Calculated properties

With PET-OMAD-S (machine-learned potential), we obtain for trigonal intermetallic Ti₃Ta₃Ru₄Cu₂ (space group P-3m1, trigonal) (under biaxial strain of +2.4% in the (0001) plane) a strain-induced change in total energy of 15.97 meV/atom and an average in-plane normal stress (+ tensile, − compressive) of 7.152 GPa.
Calculations on tetragonal intermetallic PdAuAg₆ (space group P4/mmm, tetragonal) (uniaxially strained by -3% along [001], zero transverse strain) with EAM (force field) yield a strain-induced change in total energy of 7.147 meV/atom and a uniaxial normal stress (compression negative) of -4.876 GPa.
Calculations on orthorhombic intermetallic Mn₂FeCo₃Ni₆ (space group Pmm2, orthorhombic) (biaxially strained by +1.6% in the (001) plane, cell otherwise fixed) with MACE-MPA-0 (machine-learned potential) yield a strain-induced change in total energy of 6.867 meV/atom and an average in-plane normal stress (+ tensile, − compressive) of 5.849 GPa.
With PET-OMat-S (machine-learned potential), we obtain for tetragonal intermetallic PdAu₃ (space group I4/mmm, tetragonal) (uniaxial strain ∥ [001]: -0.75%) a strain-induced change in total energy of 0.092 meV/atom and a uniaxial normal stress (compression negative) of -0.227 GPa.
Calculations on In2Ga3Al3N8 (space group Pm) (-1% biaxial strain in the (001) plane) with PET-OMAD-S (machine-learned potential) yield a strain-induced change in total energy of 2.688 meV/atom and an average in-plane normal stress (+ tensile, − compressive) of -3.676 GPa.
Calculations on quartz-type GaAsO₄ (under biaxial strain of +3% in the (11-20) plane) with PBE yield a strain-induced change in total energy of 5.336 meV/atom and an average in-plane normal stress (+ tensile, − compressive) of 2.142 GPa.
With WC, we obtain for rock-salt CaS (space group Fm-3m) (+1% uniaxial strain along [001]) (remark: doubtful: it includes the strain energy of another functional's geometry) a strain-induced change in total energy of 2.263 meV/atom.
Calculations on tetragonal manganese gallium selenide (MnGa₂Se₄) (space group I-42m, tetragonal) (biaxially strained by -2.4% in the (001) plane, cell otherwise fixed) with SevenNet-0 (machine-learned potential) yield a strain-induced change in total energy of 7.935 meV/atom and an average in-plane normal stress (+ tensile, − compressive) of -2.206 GPa.
With PBEsol, we obtain for Ba2SnTiO6 (space group Amm2) (+3% uniaxial strain along [010]) a strain-induced change in total energy of 7.583 meV/atom and a uniaxial normal stress (compression negative) of 6.043 GPa.
Calculations on 1T-HfS₂ (space group P-3m1, trigonal) (under biaxial strain of +1.5% in the (0001) plane) with PET-OMAD-S+D3(BJ) (machine-learned potential) yield a strain-induced change in total energy of 4.350 meV/atom and an average in-plane normal stress (+ tensile, − compressive) of 2.291 GPa.
Calculations on orthorhombic intermetallic Ti₃MoAl₈ (space group Amm2, orthorhombic) (uniaxial strain ∥ [100]: +1.5%) with MACE-MPA-0 (machine-learned potential) yield a strain-induced change in total energy of 1.031 meV/atom and a uniaxial normal stress (compression negative) of 1.436 GPa.
Calculations on 2H-WSe₂ (uniaxial strain ∥ [0001]: -1.2%) with MACE-MPA-0+D3(BJ) (machine-learned potential) yield a strain-induced change in total energy of 0.820 meV/atom and a uniaxial normal stress (compression negative) of -1.097 GPa.
With PET-MAD-S 1.6 (machine-learned potential), we obtain for rutile-type RuO₂ (under biaxial strain of +1.2% in the (001) plane) a strain-induced change in total energy of 3.582 meV/atom and an average in-plane normal stress (+ tensile, − compressive) of 4.493 GPa.
With Stillinger-Weber (force field), we obtain for tetragonal ordered ZnS₀.₅Se₀.₅ (space group P-4m2, tetragonal) (biaxially strained by -2.4% in the (001) plane, cell otherwise fixed) a strain-induced change in total energy of 14.81 meV/atom and an average in-plane normal stress (+ tensile, − compressive) of -4.997 GPa.
With PET-OMAD-S+D3(BJ) (machine-learned potential), we obtain for hexagonal lithium bromide (LiBr) (space group P6₃/mmc, hexagonal) (under biaxial strain of -3% in the (10-10) plane) a strain-induced change in total energy of 7.557 meV/atom and an average in-plane normal stress (+ tensile, − compressive) of -2.368 GPa.
With PBE, we obtain for cubic TiSiO₄ (space group F-43m, cubic) (+1.2% shear, axes [110] and [001]) a strain-induced change in total energy of 0.301 meV/atom and a shear stress of 0.413 GPa.
Calculations on tetragonal titanium niobium vanadium nitride (Ti₂Nb₂VN₅) (space group I4mm, tetragonal) (biaxially strained by +2% in the (100) plane, cell otherwise fixed) with PET-OMat-S (machine-learned potential) yield a strain-induced change in total energy of 14.65 meV/atom and an average in-plane normal stress (+ tensile, − compressive) of 10.97 GPa.
Calculations on monoclinic beryllium magnesium zinc oxide (Be₂MgZn₂O₅) (space group Cm, monoclinic) (under biaxial strain of +1.5% in the (001) plane) with CHGNet 0.3.0 (machine-learned potential) yield a strain-induced change in total energy of 1.928 meV/atom and an average in-plane normal stress (+ tensile, − compressive) of 1.975 GPa.
Calculations on chalcopyrite CuGaSe₂ (under biaxial strain of +3% in the (001) plane) with r2SCAN+D3(BJ) yield a strain-induced change in total energy of 9.774 meV/atom and an average in-plane normal stress (+ tensile, − compressive) of 2.361 GPa.
Calculations on hexagonal zinc sulfide (ZnS) (space group P6₃mc, hexagonal) (under biaxial strain of +0.8% in the (0001) plane) with Stillinger-Weber (force field) yield a strain-induced change in total energy of 0.800 meV/atom and an average in-plane normal stress (+ tensile, − compressive) of 0.769 GPa.
Calculations on orthorhombic niobium tungsten silicide (NbW₂Si₆) (space group C222, orthorhombic) (uniaxial strain ∥ [100]: +2%) with PET-OMAD-S (machine-learned potential) yield a strain-induced change in total energy of 5.148 meV/atom and a uniaxial normal stress (compression negative) of 5.933 GPa.
With MACE-MPA-0 (machine-learned potential), we obtain for monoclinic indium gallium aluminum nitride (InGa₂Al₃N₆) (space group Cm, monoclinic) (uniaxially strained by +3% along [100], zero transverse strain) a strain-induced change in total energy of 10.49 meV/atom and a uniaxial normal stress (compression negative) of 9.318 GPa.
Calculations on Ba2ZrTiO6 (space group Pmm2) (-3% biaxial strain in the (001) plane) with rigid-ion Morse (force field) (remark: doubtful) yield a strain-induced change in total energy of 30.24 meV/atom and an average in-plane normal stress (+ tensile, − compressive) of -12.47 GPa.
Calculations on tetragonal ordered Cs₀.₅K₀.₅YCdN₂ (space group I-42m, tetragonal) (under biaxial strain of -0.8% in the (001) plane) with PET-MAD-S 1.6 (machine-learned potential) yield a strain-induced change in total energy of 1.454 meV/atom and an average in-plane normal stress (+ tensile, − compressive) of -1.212 GPa.